DFT results

compound  case  theory  long-lived local magnetic moment (DMFT) [μ_B]  largest equal-time local moment ⟨m_z²⟩^(1/2) from dynamical mean-field theory (DMFT) [μ_B]
T′-La$_{2}$CuO$_{4}$  kelvin: 600  PBEsol+DMFT at 600 K, paramagnetic  0.2  0.73